We ran r2SCAN+rVV10 on ordered FrSr0.75Ca0.25Bi (Pm, no. 6) and found that its ρ is 6.23 g cm⁻³.
When Li2MnGeO4 (Pmn2_1, no. 31) is calculated with r2SCAN+U, by a search for non-collinear orders, the total magnetic moment allowing for noncollinear order is 0.00 μB per formula unit.
We ran HSE06 hybrid DFT on LiMn2F9 (P321, no. 150) and found that its computed smallest direct gap is 5.19 eV, its ρ is 3.16 g cm⁻³ and its E_hull (compound itself excluded from the hull) is -22 meV per atom.
We ran r2SCAN meta-GGA on MgFeAlTe4 (P3m1, no. 156) and found that its volume per atom is 31.3 Å3/atom.
We ran r2SCAN meta-GGA on Mn2NbSi (Fm-3m, no. 225) and found that its magnetic moment per atom is 0.25 μB/atom.
When a (10-12)-oriented K2Na7Sb3 surface (P-3m1, no. 164) is calculated with r2SCAN meta-GGA (remark: may be polar), the E_surf is 0.39 J m-2.
When thallium(III) selenide (R-3m, no. 166) is calculated with r2SCAN+rVV10, the shear modulus is 11 GPa and the tensile modulus is 31 GPa.
We ran r2SCAN meta-GGA on a (11-24)-oriented WCo3 surface (P-6m2, no. 187) and found that its vacuum work function is 4.48 eV.
We ran r2SCAN meta-GGA on KMn2H5 (Cmmm, no. 65) and found that its maximum local magnetic moment is 3.56 μ_B, its spontaneous magnetization is 0.00 T and its energy by which FM order is favored over the best competing order is -128 meV per magnetic atom.
We ran r2SCAN meta-GGA on GaZr2MoN5 (P1, no. 1) and found that its formation energy per atom is -1.18 eV atom⁻¹.
When FeSeF7 (P21) is calculated with r2SCAN+U+rVV10, the maximum local magnetic moment is 4.06 μ_B, the spontaneous magnetization is 0.00 T and the energy by which FM order is favored over the best competing order is -103 meV per magnetic atom.
When CuGe3 (R-3m, no. 166) is calculated with r2SCAN meta-GGA, the ρ is 5.84 g cm⁻³, the E_hull (compound itself excluded from the hull) is 39 meV per atom, the cohesive energy per atom is 3.84 eV atom⁻¹ and the density of states at the Fermi energy is 0.20 per eV per atom.
When YCoMnO5 (P-1, no. 2) is calculated with r2SCAN+U, the ρ is 5.16 g cm⁻³ and the E_hull (compound itself excluded from the hull) is 71 meV per atom.
When ScCrTaO7 (P-1, no. 2) is calculated with r2SCAN+rVV10, the volume per atom is 12.8 Å3/atom.
When Nb3N2 (R-3c) (compare: mixture) is calculated with BEEF-vdW, the BEEF-vdW formation energy is -0.920 eV atom⁻¹, the BEEF-vdW ensemble spread in E_form is 0.168 eV atom⁻¹, the uncertainty in the energy above the competing-phase mixture is 18 meV per atom and the fraction of ensemble samples in which its formation from the competing phases is energetically favourable is 7 %.
We ran r2SCAN meta-GGA on Nb3Ga2 (P4/mbm, no. 127) and found that its magnetic moment per atom is 0.00 μB/atom.